First-principles data

formula	system	theory	remark	result
gaseous PbF4	name: lead tetrafluoride	r²SCAN-D4//ωB97X-D3(BJ)	not checked against measurements	ionisation energy (vertical) 13.76 eV; first adiabatic ionization energy 13.12 eV; vertical electron affinity (VEA) 3.20 eV; EA_ad 4.11 eV; anion vertical electron detachment energy (VEDE) 4.64 eV
gaseous TaF5(OH2)	name: aquapentafluorotantalum	B2GP-PLYP-D3(BJ)//ωB97X-D3(BJ)	not checked against measurements; an electronic state is unsure	ionisation energy (vertical) 14.50 eV
gaseous SrCl	name: strontium monochloride	PBE0-D3(BJ)//ωB97X-D3(BJ)	not checked against measurements	ionisation energy (vertical) 5.65 eV; first adiabatic ionization energy 5.59 eV; vertical electron affinity (VEA) 1.05 eV; EA_ad 1.09 eV; anion vertical electron detachment energy (VEDE) 1.12 eV
gaseous H2NCH2CH2NH2	name: ethylenediamine	r²SCAN-D4//ωB97X-D3(BJ)	this method's mean absolute error is over its lab check's limit	ionisation energy (vertical) 8.54 eV
gaseous TeEtF	name: ethylfluorotellurium	r²SCAN-D4//ωB97X-D3(BJ)	not checked against measurements	ionisation energy (vertical) 8.23 eV; first adiabatic ionization energy 8.18 eV; vertical electron affinity (VEA) 0.36 eV; EA_ad 1.10 eV; anion vertical electron detachment energy (VEDE) 1.93 eV
gaseous TiF4(AsH3)	name: (arsine)tetrafluorotitanium	r²SCAN-D4//ωB97X-D3(BJ)	not checked against measurements	ionisation energy (vertical) 10.87 eV; IP_ad (cation is a complex of weakly interacting fragments) 9.48 eV; vertical electron affinity (VEA) 0.46 eV; EA_ad 1.20 eV; anion vertical electron detachment energy (VEDE) 2.19 eV
gaseous SiH2(NSi2H6)	name: (disilylamido)dihydridosilicon	r²SCAN-D4//ωB97X-D3(BJ)	not checked against measurements	ionisation energy (vertical) 7.82 eV; first adiabatic ionization energy 6.78 eV; vertical electron affinity (VEA) 0.75 eV; EA_ad 1.60 eV; anion vertical electron detachment energy (VEDE) 2.39 eV
gaseous Rh(EtCp)(C2H4)	name: (ethylcyclopentadienyl)(ethylene)rhodium	B2GP-PLYP-D3(BJ)//ωB97X-D3(BJ)	not checked against measurements	ionisation energy (vertical) 6.83 eV; first adiabatic ionization energy 6.53 eV; vertical electron affinity (VEA) 0.59 eV; EA_ad 0.87 eV; anion vertical electron detachment energy (VEDE) 1.42 eV
gaseous SiF3(NEtMe)	name: (ethylmethylamino)trifluorosilane	B2GP-PLYP-D3(BJ)//ωB97X-D3(BJ)	not checked against measurements	ionisation energy (vertical) 9.41 eV; first adiabatic ionization energy 8.79 eV
gaseous Bi(vinyl)	name: vinylbismuth	ωB97M-V//ωB97X-D3(BJ)	not checked against measurements	ionisation energy (vertical) 7.45 eV; first adiabatic ionization energy 7.43 eV; vertical electron affinity (VEA) 1.12 eV; EA_ad 1.19 eV; anion vertical electron detachment energy (VEDE) 1.18 eV
gaseous InCl2(NEtMe)	name: dichloro(ethylmethylamido)indium	ωB97M-V//ωB97X-D3(BJ)	not checked against measurements	ionisation energy (vertical) 8.46 eV; vertical electron affinity (VEA) 0.28 eV; EA_ad 1.79 eV; anion vertical electron detachment energy (VEDE) 2.71 eV
gaseous GeMe2(OMe)	name: methoxodimethylgermanium	PBE0-D3(BJ)//ωB97X-D3(BJ)	not checked against measurements	ionisation energy (vertical) 7.42 eV; first adiabatic ionization energy 6.32 eV; vertical electron affinity (VEA) 0.70 eV; EA_ad 1.43 eV; anion vertical electron detachment energy (VEDE) 1.94 eV
gaseous BMe3	name: trimethylborane	ωB97M-V//ωB97X-D3(BJ)	-	ionisation energy (vertical) 10.82 eV; first adiabatic ionization energy 9.79 eV
gaseous [MgBr2]2	name: magnesium dibromide dimer	PBE0-D3(BJ)//ωB97X-D3(BJ)	-	ionisation energy (vertical) 9.65 eV
gaseous Ru(CO)3(NCMe)	name: (acetonitrile)tricarbonylruthenium	B2GP-PLYP-D3(BJ)//ωB97X-D3(BJ)	not checked against measurements	ionisation energy (vertical) 7.70 eV; first adiabatic ionization energy 6.91 eV; EA_ad 0.85 eV; anion vertical electron detachment energy (VEDE) 1.40 eV
gaseous InMe2(CH2SiMe3)	name: dimethyl(trimethylsilylmethyl)indium	B2GP-PLYP-D3(BJ)//ωB97X-D3(BJ)	not checked against measurements	ionisation energy (vertical) 8.47 eV; first adiabatic ionization energy 7.64 eV; EA_ad 0.38 eV; anion vertical electron detachment energy (VEDE) 1.09 eV